r²SCAN on HSE06 geometries run on monoclinic HfO₂, Al-Ta pair (Al_Hf–Ta_Hf), charge +1, spin 1/2, about C1 symmetry, nucleus: O with 1 Al at 2.08 Å and 2 Hf at 2.28 to 2.31 Å, with the most spin (remark: a lower, rearranged state exists; in a test radical the isotropic part was over 25% off the all-electron value) finished: isotropic ¹⁷O hyperfine coupling a = -94.8 MHz, axial ¹⁷O hyperfine coupling b (A∥ = a + 2b) = -115 MHz
DD-PBE0 on HSE06 geometries run on cubic Y₂O₃ [#206], F-F pair (F_O–F_O), charge +1, spin 1/2, about C1 symmetry, nucleus: O with 4 Y at 2.19 to 2.33 Å, 2.19 Å from the atom with the most spin (remark: this charge is never the stable one) finished: isotropic ¹⁷O hyperfine coupling a = -14.2 MHz, axial ¹⁷O hyperfine coupling b (A∥ = a + 2b) = -2.29 MHz, quadrupole coupling eQVzz/h of ¹⁷O = -0.86 MHz, net spin on the atom (in its Voronoi cell) = 0.049 electrons
PBEsol on HSE06 geometries run on α-Al₂O₃, C-Ga pair (C_O–Ga_Al), charge +3, spin 1/2, about C1 symmetry, nucleus: O with 3 Al at 1.82 to 1.96 Å and 1 Ga at 1.91 Å, 2.69 Å from the atom with the most spin finished: isotropic ¹⁷O hyperfine coupling a = -10.6 MHz, axial ¹⁷O hyperfine coupling b (A∥ = a + 2b) = -7.03 MHz, quadrupole coupling eQVzz/h of ¹⁷O = 2.53 MHz, net spin on the atom (in its Voronoi cell) = 0.041 electrons
DD-PBE0 on HSE06 geometries run on α-quartz SiO2 [P3221], S on O's site next to S on O's site, charge +1, spin 1/2, about C2 symmetry, nucleus: O with 2 Si at 1.59 to 1.63 Å, 3.17 Å from the atom with the most spin, mean of 2 alike finished: isotropic ¹⁷O hyperfine coupling a = -0.72 MHz, axial ¹⁷O hyperfine coupling b (A∥ = a + 2b) = -0.81 MHz, quadrupole coupling eQVzz/h of ¹⁷O = -5.51 MHz, net spin on the atom (in its Voronoi cell) = 0.004 electrons
HSE06 run on zircon-type HfSiO₄, Ti-H pair (Ti_Hf–Hᵢ), charge 0, spin 1/2, about C1 symmetry, nucleus: O with 1 Si at 1.61 Å, 1 Ti at 2.09 Å and 1 Hf at 2.21 Å, 2.09 Å from the atom with the most spin finished: isotropic ¹⁷O hyperfine coupling a = 4.76 MHz, axial ¹⁷O hyperfine coupling b (A∥ = a + 2b) = -2.27 MHz, quadrupole coupling eQVzz/h of ¹⁷O = 3.04 MHz, field-gradient asymmetry η = 0.88, net spin on the atom (in its Voronoi cell) = 0.021 electrons, net s spin on the atom (in its PAW sphere) = -0.001 electrons
PBEsol on HSE06 geometries run on β-Ga₂O₃, Sn-vacancy pair (Sn_Ga–V_Ga), charge 0, spin 1, on the Ga site with 4 O at a mean 1.84 Å and the Ga site with 4 O at a mean 1.84 Å, about C2h symmetry, nucleus: O with 4 Ga at 1.88 to 2.10 Å, 2.77 Å from the atom with the most spin, mean of 4 alike finished: isotropic ¹⁷O hyperfine coupling a = -0.75 MHz, axial ¹⁷O hyperfine coupling b (A∥ = a + 2b) = -3.67 MHz, quadrupole coupling eQVzz/h of ¹⁷O = -2.14 MHz, net spin on the atom (in its Voronoi cell) = 0.042 electrons
DD-PBE0 on HSE06 geometries run on rutile SnO₂, Sn-site Sc (Sc_Sn), charge +1, spin 1, about C2v symmetry, nucleus: O with 2 Sn at 2.06 Å and 1 Sc at 2.08 Å, 2.9 Å from the atom with the most spin, mean of 2 alike finished: isotropic ¹⁷O hyperfine coupling a = -3.84 MHz, axial ¹⁷O hyperfine coupling b (A∥ = a + 2b) = -2.77 MHz, quadrupole coupling eQVzz/h of ¹⁷O = 4.88 MHz, net spin on the atom (in its Voronoi cell) = 0.044 electrons
PBEsol on HSE06 geometries run on m-ZrO₂, Zr-site Ru (Ru_Zr), charge +1, spin 3/2, about C1 symmetry, nucleus: O with 1 Ru at 1.91 Å and 2 Zr at 2.26 to 2.27 Å, 1.91 Å from the atom with the most spin finished: isotropic ¹⁷O hyperfine coupling a = -2.40 MHz, axial ¹⁷O hyperfine coupling b (A∥ = a + 2b) = 6.54 MHz, quadrupole coupling eQVzz/h of ¹⁷O = -4.35 MHz, net spin on the atom (in its Voronoi cell) = 0.248 electrons
HSE06 run on tetragonal SrTiO₃, Ti-site Hg (Hg_Ti), charge -1, spin 1/2, about C1 symmetry, nucleus: O with 1 Ti at 1.87 Å, 1 Hg at 2.12 Å and 3 Sr at 2.54 to 3.04 Å, 2.12 Å from the atom with the most spin, mean of 2 alike (remark: this charge is never the stable one; some of the distortion may be the host's own) finished: isotropic ¹⁷O hyperfine coupling a = -56.3 MHz, axial ¹⁷O hyperfine coupling b (A∥ = a + 2b) = -24.3 MHz, quadrupole coupling eQVzz/h of ¹⁷O = -5.45 MHz, field-gradient asymmetry η = 0.05, net spin on the atom (in its Voronoi cell) = 0.144 electrons, net s spin on the atom (in its PAW sphere) = 0.008 electrons
r²SCAN on HSE06 geometries run on InP, O-O pair (O_P–O_P), charge +1, spin 1/2, about Cs symmetry, nucleus: O with 3 In at 2.21 Å, part of the defect, 3.05 Å from the atom with the most spin (remark: this charge is never the stable one; in a test radical the isotropic part was over 25% off the all-electron value) finished: isotropic ¹⁷O hyperfine coupling a = -48.9 MHz, axial ¹⁷O hyperfine coupling b (A∥ = a + 2b) = -5.74 MHz
DD-PBE0 on HSE06 geometries run on HfZrO₄ [#7], C-W pair (C_O–W_Hf), polar orthorhombic phase, Hf and Zr in alternate (001) planes, charge +1, spin 1/2, on the O site with 2 Hf and 1 Zr at a mean 2.11 Å, about C1 symmetry, nucleus: O with 1 W at 2.07 Å, 1 Hf at 2.08 Å and 1 Zr at 2.22 Å, 2.6 Å from the atom with the most spin (remark: this charge is never the stable one) finished: isotropic ¹⁷O hyperfine coupling a = -10.4 MHz, axial ¹⁷O hyperfine coupling b (A∥ = a + 2b) = -11.8 MHz, quadrupole coupling eQVzz/h of ¹⁷O = -2.96 MHz, net spin on the atom (in its Voronoi cell) = 0.069 electrons
HSE06 run on ZnO, Ag-Mg pair (Ag_Zn–Mg_Zn), charge 0, spin 1/2, about C1 symmetry, nucleus: O with 3 Zn at 1.94 Å and 1 Ag at 2.29 Å, 2.29 Å from the atom with the most spin finished: isotropic ¹⁷O hyperfine coupling a = -11.1 MHz, axial ¹⁷O hyperfine coupling b (A∥ = a + 2b) = -10.2 MHz, quadrupole coupling eQVzz/h of ¹⁷O = 1.06 MHz, field-gradient asymmetry η = 0.58, net spin on the atom (in its Voronoi cell) = 0.056 electrons, net s spin on the atom (in its PAW sphere) = 0.002 electrons
HSE06 run on rutile TiO2 [P42/mnm], Tc on Ti's site, charge -2, spin 3/2, about Cs symmetry, nucleus: O with 3 Ti at 1.87 to 2.03 Å, 4.58 Å from the atom with the most spin (remark: this charge is never the stable one) finished: isotropic ¹⁷O hyperfine coupling a = 2.10 MHz, axial ¹⁷O hyperfine coupling b (A∥ = a + 2b) = -1.00 MHz, net spin on the atom (in its Voronoi cell) = 0.015 electrons, net s spin on the atom (in its PAW sphere) = -0.001 electrons, net p spin on the atom (in its PAW sphere) = -0.008 electrons
r²SCAN on HSE06 geometries run on rutile GeO₂, Ge-site vanadium, charge 0, spin 1/2, about D2h symmetry, nucleus: O with 2 Ge at 1.88 Å and 1 V at 1.92 Å, 1.92 Å from the atom with the most spin, mean of 2 alike (remark: in a test radical the isotropic part was over 25% off the all-electron value) finished: isotropic ¹⁷O hyperfine coupling a = 5.04 MHz, axial ¹⁷O hyperfine coupling b (A∥ = a + 2b) = 0.92 MHz
r²SCAN on HSE06 geometries run on hexagonal La₂O₃ [#164], Hf-vacancy pair (Hf_La–V_O), charge -2, spin 3/2, on the O site with 4 La at a mean 2.39 Å, about C3v symmetry, nucleus: O with 1 Hf at 2.02 Å and 3 La at 2.43 to 2.67 Å, 2.67 Å from the atom with the most spin, mean of 3 alike (remark: the ground state is unsure; in a test radical the isotropic part was over 25% off the all-electron value) finished: isotropic ¹⁷O hyperfine coupling a = -3.54 MHz, axial ¹⁷O hyperfine coupling b (A∥ = a + 2b) = -1.16 MHz
HSE06 run on MgO, Al-Sc pair (Al_Mg–Sc_Mg), charge +1, spin 1/2, about C2v symmetry, nucleus: O with 5 Mg at 2.03 to 2.12 Å and 1 Sc at 2.20 Å, 2.2 Å from the atom with the most spin, mean of 2 alike finished: isotropic ¹⁷O hyperfine coupling a = -9.85 MHz, axial ¹⁷O hyperfine coupling b (A∥ = a + 2b) = -4.62 MHz, quadrupole coupling eQVzz/h of ¹⁷O = -0.61 MHz, field-gradient asymmetry η = 0.24, net spin on the atom (in its Voronoi cell) = 0.043 electrons, net s spin on the atom (in its PAW sphere) = 0.001 electrons